AlAgAu<sub>4</sub>Mg<sub>2</sub> (No. 166) was studied in WC (remark: doubtful: it includes the strain energy of another functional's geometry), where its energy of formation equals -0.49 eV per atom. Within OFR2, CrTiHfN3 (P3m1) (remark: not the ground state) is found to have a net moment of 0.31 μB per atom. Within GGA-PBEsol, In<sub>3</sub>Pt<sub>2</sub> (No. 12) is found to have a density of states within about 0.4 eV of the Fermi level of 0.244 states/eV per atom. The (100) facet of OsK<sub>2</sub>CsO<sub>4</sub> (No. 119) (thickness t = 16.0 Å) was studied in r2SCAN+rVV10, where its electron affinity equals 3.14 eV. Within GGA-PBEsol, the (100) facet of Cu<sub>2</sub>HfSi<sub>2</sub> (No. 139) (thickness t = 5.5 Å) (remark: doubtful) is found to have a density of states within about 0.2 eV of the Fermi level of 0.298 states/eV per atom. IrSr<sub>2</sub>O<sub>3</sub> (No. 71) was studied in r²SCAN, where its volume equals 15.1 Å³ per atom. Within HSE06, Zn incorporated on the Bi sublattice (ZnBi) (site 3 of 3) in InBi<sub>3</sub>S<sub>6</sub> (No. 8) (1/9 substitution) (remark: doubtful: it includes the strain energy of another functional's geometry) is found to have a substitution energy of 0.41 eV. Within LAK, BiBa<sub>3</sub>AsS<sub>8</sub> (No. 156) is found to have a calculated band gap of 0.84 eV. Within HSE06, Sb incorporated on the Sn sublattice (SbSn) in SnCd<sub>3</sub>Te<sub>4</sub> (No. 121) (1/4 substitution) (remark: doubtful) is found to have a calculated widest gap near the Fermi level of 0.527 eV. Within PET-MAD-S 1.6+D3(BJ) (machine-learned potential), Pb incorporated on the P sublattice (PbP) (next to 2 P) in HgP<sub>2</sub> (No. 96) (1/32 substitution) is found to have a substitution energy of 1.00 eV. Pb<sub>2</sub>CaTe<sub>3</sub> (No. 164) was studied in LDA, where its hole mass (harmonic mean over directions) equals 0.181 m_e. Within optB88-vdW, Pt incorporated on the Ni sublattice (PtNi) in Ni<sub>2</sub>Sc<sub>2</sub>O<sub>7</sub> (No. 227) (1/8 substitution) (remark: doubtful: it includes the strain energy of another functional's geometry) is found to have a substitution energy of 0.72 eV. Within r²SCAN, a (001)-oriented film of Y<sub>5</sub>GeTe<sub>4</sub> (~9 Å thick, outermost Y replaced by La) is found to have a density of states within about 0.2 eV of the Fermi level of 0.440 states/eV per atom. A neutral In-on-Pd antisite defect (InPd) in InNi<sub>2</sub>PdSb (No. 156) (30-atom cell, μ<sub>i</sub> = μ<sub>i</sub>(pure element)) was studied in HSE06 (remark: doubtful: it includes the strain energy of another functional's geometry), where its defect formation energy equals 0.52 eV. The (100) facet of Y<sub>2</sub>LaMg<sub>5</sub> (No. 139) (thickness t = 7.9 Å) was studied in r²SCAN, where its surface energy equals 0.97 J/m². Ni<sub>5</sub>VP (No. 123) was studied in MACE-MPA-0 (machine-learned potential), where its volume equals 11.6 Å³ per atom.